Computed values

[GGA-PBEsol] ordered WGe0.5Si1.5 [Cmmm], molybdenum atom occupying a tungsten lattice site (Mo_W) (next to 10 Si), site fraction 1/8: substitutional energy = -0.5 eV
[GGA-PBEsol] manganese iron boride (MnFeB2) [Pmc21], (0 1 0) surface, thickness t = 12.1 Å: electronic DOS in a window of about ±0.2 eV centered on the Fermi energy = 0.621 states/eV per atom, spin polarization near the Fermi level = -23.31 %, maximum atom-resolved spin moment = 1.996 μB
[GGA-PBEsol] ZnSiSb2 [R3m], germanium atom occupying a silicon lattice site (Ge_Si), site fraction 1/13: electronic DOS in a window of about ±0.4 eV centered on the Fermi energy = 0.228 states/eV per atom
[rSCAN] Zr4Al3 [Cmmm], neutral Zr-on-Al antisite, 28-atom cell, Al-rich (remark: doubtful: it includes the strain energy of another functional's geometry): energy of formation = 3.2 eV
[GGA-PBEsol] barium strontium cadmium oxide (Ba4SrCdO6) [Pmmm] (remark: doubtful: the cell and its end members may not have kept one structure): mixing energy relative to Sr5CdO6 and Ba5CdO6 in the Pmmm structure = 1.976 meV per atom
[GGA-PBEsol] Fe-Co-Ni compound Fe2CoNi [Pmma]: electronic DOS in a window of about ±0.2 eV centered on the Fermi energy = 1.078 states/eV per atom, spin polarization near the Fermi level = -28.84 %, maximum atom-resolved spin moment = 2.480 μB
[GGA-PBEsol] ordered Cs0.25Rb0.75H [Pm-3m]: longitudinal sound velocity v_l (polycrystalline) = 2.796 km/s, shear sound speed (polycrystalline) = 1.695 km/s, elastic-constant Debye temperature T_D = 184.9 K
[DFT-LDA] zirconium molybdenum silicide (ZrMoSi) [Fmmm]: electronic DOS in a window of about ±0.4 eV centered on the Fermi energy = 0.743 states/eV per atom
[HSE06@PBE] BiSbTe3 [R3m], sheet, 3 layers (remark: doubtful): electron affinity (EA) = 4.2 eV
[GGA-PBEsol] ZrTaNb2N4 [P3m1]: unit-cell parameter a = 2.996 Å, lattice constant c = 11.04 Å
[r²SCAN+D3(BJ)-ATM] ordered In0.4Ga0.4Al0.2Sb [R3m], cadmium atom occupying an aluminum lattice site (Cd_Al), site fraction 1/4: calculated E_LUMO − E_HOMO = 0.000 eV
[HSE06@PBE] ZnGaPS [R3m], (11-20) surface, thickness t = 5.7 Å: ionization potential = 6.3 eV
[PET-OMAD-S (machine-learned potential)] tantalum niobium silicide (Ta2NbSi6) [C222], (0 0 1) surface, thickness t = 19.7 Å: surface energy per unit area = 2.3 J/m²
[rVV10] ordered W0.5Mo0.5Te2 [Cm], 2D form, 2L (remark: doubtful): ionization potential = 4.9 eV
[HSE06@PBE] B5N2P2As [Cm], neutral P-on-B antisite (site 3 of 5), 40-atom cell: calculated widest band gap in the vicinity of the Fermi level = 1.138 eV, calculated E_LUMO − E_HOMO = 1.138 eV
[WC] tetragonal platinum(II) sulfide, (1 0 1) surface, thickness t = 9.0 Å: calculated E_g^dir = 0.583 eV [expt.: bulk PtS (P42/mmc): optical gap 0.8 eV (298 K)]
[r²SCAN] ordered In0.2Ga0.4Al0.4As0.2Sb0.8 [C2]: crystallographic density D_x = 4.999 g/cm^3, average nearest-neighbor distance = 2.628 Å, unit-cell parameter a = 6.152 Å, b lattice parameter = 30.55 Å, lattice constant c = 6.151 Å, conventional unit cell angle β = 90.11 °
[MACE-MPA-0 (machine-learned potential)] Si3GeO8 [C2], neutral Li interstitial, 24-atom cell, from the pure elements: energy of formation = -1.0 eV
[PBE+D3] ordered Cd0.5Zn0.5Se0.5Te0.5 [R3m], (11-20) surface, thickness t = 6.4 Å: surface energy per unit area = 0.5 J/m²
[PET-OMat-S (machine-learned potential)] Ni20B6Sn3 [Fm-3m], neutral B vacancy, 29-atom cell, from the pure elements: energy of formation = 1.8 eV
[GGA-PBE] titanium vanadium carbide (Ti2VC3) [Immm]: volume per atom = 10 Å^3/atom
[r²SCAN+D3(BJ)-ATM] ordered Hf0.5Ti0.5Ge0.5Si1.5 [C2], (1 0 0) surface, thickness t = 6.5 Å: surface energy per unit area = 2.0 J/m²
[PET-OMat-S (machine-learned potential)] Ba-Mg-Zr-Co compound Ba2Mg3Zr2Co2 [P2/m]: enthalpy of formation = 0.1 eV/atom
[PBEsol+D3(BJ)] HgInAlO4 [R3m], (11-20) surface, 5.0 Å film: ionization potential = 6.6 eV